Simulation summary

| compound | space group | method | remark | formation energy [eV/atom] |
|---|---|---|---|---|
| rhombohedral Ba₂In₃GaO₈ | R-3m | PBEsol+D3 | doubtful: it includes the strain energy of another functional's geometry | -2.15 |
| K2LiScCl6 | I4/m | MACE-MPA-0+D3(BJ) (machine-learned potential) | - | -2.27 |
| orthorhombic Sr₃Sn₅ | Cmcm | LDA | doubtful: it includes the strain energy of another functional's geometry | -0.64 |
| orthorhombic Ti₂VSi₂Ge | Cmmm | PBEsol | - | -0.50 |
| Ir5RhCo8 | C2 | HSE06 | doubtful: it includes the strain energy of another functional's geometry | -0.02 |
| A15 V3Pt | Pm-3n | r2SCAN | - | -0.49 |
| tetragonal SrAuZnSi₂ | I-4m2 | N12 | doubtful: it includes the strain energy of another functional's geometry | -0.41 |
| cubic MgZrPtAg | F-43m | BLYP | doubtful: it includes the strain energy of another functional's geometry | -0.63 |
| monoclinic Mg₂CdHgSe₄ | Cm | PBEsol | - | -0.80 |
| CaAuZn3 | Cmcm | vdW-DF3-opt2 | doubtful: it includes the strain energy of another functional's geometry | -0.40 |
| rhombohedral MgSc₂O | R3m | optB86b-vdW | doubtful: it includes the strain energy of another functional's geometry | -1.57 |
| rhombohedral Pd₃Sn₄ | R-3m | PBEsol | - | -0.49 |